Crystal	Case	Method	Remark	Result
β-Si3N4(0001) bearing 6.0 NH2 groups and 6.0 NH groups per nm²	reaction N-Hf(C5H5)(NMe2)2* + NH3 → N-Hf(C5H5)(NH2)(NMe2)* + HNMe2 (co-reactant's ligand exchange; following N-H* + HfCp(NMe2)3 → N-Hf(C5H5)(NMe2)2* + HNMe2; the grafted Hf is bonded to one NH of the surface), A = 1.50 nm² per surface cell	transition-state theory on ωB97M-V//r2SCAN+rVV10	r2SCAN+rVV10 missed its lab check on barriers	log10 of the rate in s⁻¹ per unoccupied site for gas-phase reactant at 1 Torr crossing the barrier at 100 °C -4.0; log10 of the rate in s⁻¹ per unoccupied site for gas-phase reactant at 1 Torr crossing the barrier at 200 °C -2.7; log10 of the rate in s⁻¹ per unoccupied site for gas-phase reactant at 1 Torr crossing the barrier at 300 °C -1.9; log10 of the rate in s⁻¹ per unoccupied site for gas-phase reactant at 1 Torr crossing the barrier at 400 °C -1.2; log10 of the rate constant in s⁻¹ from the adsorbed state at 100 °C 1.9; log10 of the rate constant in s⁻¹ from the adsorbed state at 200 °C 3.9
otherwise H-passivated 4H-SiC(000-1) surface with bilayer-high steps	reaction NH3(g) → NH2* + H* (dissociative adsorption; NH2 goes to the Si atom and H to the C atom) at an atom of a step's edge and a top atom bonded to it (bare Si and bare C), A = 2.62 nm² per surface cell	transition-state theory on ωB97M-V//r2SCAN+rVV10	r2SCAN+rVV10 missed its lab check on barriers	log10 of the rate in s⁻¹ per unoccupied site for gas-phase reactant at 1 Torr crossing the barrier at 1350 °C 4.7; log10 of the rate in s⁻¹ per unoccupied site for gas-phase reactant at 1 Torr crossing the barrier at 1600 °C 4.5; log10 of the rate constant in s⁻¹ from the adsorbed state at 1100 °C 10.9; log10 of the rate constant in s⁻¹ from the adsorbed state at 1350 °C 11.3; log10 of the rate constant in s⁻¹ from the adsorbed state at 1600 °C 11.5
H-Si(111) surface with each top Si atom singly terminated	etch step (*Si)3Si• + COF2(g) → (*Si)3SiF + COF(g) (the dangling bond taking F from COF2), simulation cell of 1.15 nm²	transition-state theory on RPBE//r2SCAN+rVV10	r2SCAN+rVV10 missed its lab check on barriers; a lower path may exist; semilocal DFT tends to lower or remove radicals' barriers	log10 of the forward rate per vacant site (s⁻¹) from the gas at a reactant partial pressure of 1 Torr and 25 °C -15.7; log10 of the forward rate per vacant site (s⁻¹) from the gas at a reactant partial pressure of 1 Torr and 250 °C -7.7; log10 of the forward rate per vacant site (s⁻¹) from the gas at a reactant partial pressure of 1 Torr and 600 °C -3.2
clean GaAs(001)-c(4×4)β	reaction H2O(g) → OH* + H* (dissociative adsorption) at the two atoms of one dimer (bare As and bare As), the dimer is the middle one of its block, 1.28 nm² cell	transition-state theory on HSE06-D3(BJ)//r2SCAN+rVV10	r2SCAN+rVV10 missed its lab check on barriers	log10 of the rate in s⁻¹ per unoccupied site for gas-phase reactant at 1 Torr crossing the barrier at 400 °C -11.8; log10 of the rate in s⁻¹ per unoccupied site for gas-phase reactant at 1 Torr crossing the barrier at 550 °C -9.1; log10 of the rate in s⁻¹ per unoccupied site for gas-phase reactant at 1 Torr crossing the barrier at 700 °C -7.1; log10 of the rate constant in s⁻¹ from the adsorbed state at 400 °C -4.9; log10 of the rate constant in s⁻¹ from the adsorbed state at 550 °C -2.0
amorphous SiO2 presenting 1.4 free OH per nm²	ligand transfer O* + SF4 → O-SF3* + F*, which hands F to a top Si atom (originally bonded to 4 O), surface area of 1.45 nm² per cell	transition-state theory on HSE06-D3(BJ)//r2SCAN+rVV10	not checked against measurements; one patch of a glass that a learned potential made; the site is in a strained three-membered ring; the surface is metastable, as it has a lower form	base-10 logarithm of the forward rate per unoccupied site in s⁻¹, from the gas at 1 Torr, 150 °C -3.4; base-10 logarithm of the forward rate per unoccupied site in s⁻¹, from the gas at 1 Torr, 250 °C -2.7; base-10 logarithm of the forward rate per unoccupied site in s⁻¹, from the gas at 1 Torr, 350 °C -2.2; log10 of the rate constant (s⁻¹) from the adsorbed state at 150 °C 3.1; log10 of the rate constant (s⁻¹) from the adsorbed state at 250 °C 4.6; log10 of the rate constant (s⁻¹) from the adsorbed state at 350 °C 5.7
H-Ge(110) surface with each top Ge atom singly terminated	etch step (*Ge)(*GeH)2GeH + HF(g) → (*Ge)(*GeH)2GeF + H2(g) (HF replacing H), simulation cell of 1.36 nm²	transition-state theory on RPBE//r2SCAN+rVV10	r2SCAN+rVV10 missed its lab check on barriers	log10 of the forward rate per vacant site (s⁻¹) from the gas at a reactant partial pressure of 1 Torr and 25 °C -21.1; log10 of the forward rate per vacant site (s⁻¹) from the gas at a reactant partial pressure of 1 Torr and 250 °C -10.6; log10 of the forward rate per vacant site (s⁻¹) from the gas at a reactant partial pressure of 1 Torr and 600 °C -4.9
otherwise H-covered Si(001)-2×1, with one P atom in the nearest like top site that isn't bonded to the site	reaction Si2H6(g) → SiH3* + SiH3* (dissociative adsorption) at the two atoms of one dimer (bare Si and bare Si), no H on P, 2.36 nm² cell	transition-state theory on HSE06-D3(BJ)//r2SCAN+rVV10	r2SCAN+rVV10 missed its lab check on barriers	log10 of the rate in s⁻¹ per unoccupied site for gas-phase reactant at 1 Torr crossing the barrier at 400 °C 2.4; log10 of the rate in s⁻¹ per unoccupied site for gas-phase reactant at 1 Torr crossing the barrier at 600 °C 2.4; log10 of the rate in s⁻¹ per unoccupied site for gas-phase reactant at 1 Torr crossing the barrier at 800 °C 2.4; log10 of the rate in s⁻¹ per unoccupied site for gas-phase reactant at 1 Torr crossing the barrier at 1000 °C 2.5; log10 of the rate constant in s⁻¹ from the adsorbed state at 400 °C 8.7; log10 of the rate constant in s⁻¹ from the adsorbed state at 600 °C 9.6
H-covered (0001) surface of GaN	reaction AlCl3(g) + H* → AlCl2* + HCl(g) (exchange with a surface group; the molecule's Cl atom bonds to the surface group's H atom, and the rest of the molecule stays on the surface) at a surface Ga atom, θ_H = 0.75 ML, cell area 1.05 nm²	transition-state theory on ωB97M-V//r2SCAN+rVV10	not checked against measurements; the products lie above the transition state	log10 of the rate in s⁻¹ per unoccupied site for gas-phase reactant at 1 Torr crossing the barrier at 700 °C 2.9; log10 of the rate in s⁻¹ per unoccupied site for gas-phase reactant at 1 Torr crossing the barrier at 900 °C 2.6; log10 of the rate in s⁻¹ per unoccupied site for gas-phase reactant at 1 Torr crossing the barrier at 1100 °C 2.4; log10 of the rate constant in s⁻¹ from an intermediate at 700 °C 5.1; log10 of the rate constant in s⁻¹ from an intermediate at 900 °C 6.4; log10 of the rate constant in s⁻¹ from an intermediate at 1100 °C 7.4
clean monoclinic HfO2(001) surface	etch step *HfCl + HCl(g) → *HfCl-Cl + H (on 1 O) (HCl splitting its H-Cl bond; once the site has reacted with 1 HCl), surface area of 1.06 nm² per cell	transition-state theory on HSE06-D3(BJ)//r2SCAN+rVV10	not checked against measurements; the surface is metastable, as it has a lower form	base-10 logarithm of the forward rate per unoccupied site in s⁻¹, from the gas at 1 Torr, 250 °C 4.4; base-10 logarithm of the forward rate per unoccupied site in s⁻¹, from the gas at 1 Torr, 600 °C 3.7; log10 of the rate constant (s⁻¹) from the adsorbed state at 25 °C 11.1; log10 of the rate constant (s⁻¹) from the adsorbed state at 250 °C 11.4; log10 of the rate constant (s⁻¹) from the adsorbed state at 600 °C 11.5
OH-terminated amorphous InGaZnO4 (6.9 OH/nm²)	reaction O-Si(OEt)3* + H2O → O-Si(OH)(OEt)2* + EtOH (co-reactant's ligand exchange; following O-H* + Si(OEt)4 → O-Si(OEt)3* + EtOH; the grafted Si is bonded to one O of the surface), A = 1.16 nm² per surface cell	transition-state theory on HSE06-D3(BJ)//r2SCAN+rVV10	r2SCAN+rVV10 missed its lab check on barriers; one patch of a glass that a learned potential made; the barrier may be largely the molecule's release from another site	log10 of the rate in s⁻¹ per unoccupied site for gas-phase reactant at 1 Torr crossing the barrier at 100 °C -5.3; log10 of the rate in s⁻¹ per unoccupied site for gas-phase reactant at 1 Torr crossing the barrier at 200 °C -4.1; log10 of the rate in s⁻¹ per unoccupied site for gas-phase reactant at 1 Torr crossing the barrier at 300 °C -3.2; log10 of the rate in s⁻¹ per unoccupied site for gas-phase reactant at 1 Torr crossing the barrier at 400 °C -2.6; log10 of the rate constant in s⁻¹ from the adsorbed state at 100 °C -4.9; log10 of the rate constant in s⁻¹ from the adsorbed state at 200 °C -1.3
Cl-covered Si(001)-2×1	reaction BH3(g) + Cl* → BH2* + HCl(g) (exchange with a surface group; the two bonds swap partners) at a surface Ge atom next to Si, 2.36 nm² cell	transition-state theory on rev-vdW-DF2//r2SCAN+rVV10	not checked against measurements	log10 of the gas-surface reaction rate per available site (s⁻¹) at a reactant partial pressure of 1 Torr and 400 °C -7.1; log10 of the gas-surface reaction rate per available site (s⁻¹) at a reactant partial pressure of 1 Torr and 600 °C -4.8; log10 of the gas-surface reaction rate per available site (s⁻¹) at a reactant partial pressure of 1 Torr and 800 °C -3.3; log10 of the gas-surface reaction rate per available site (s⁻¹) at a reactant partial pressure of 1 Torr and 1000 °C -2.3; log10 of the rate constant (s⁻¹) for reaction from the adsorbed state at 400 °C 1.0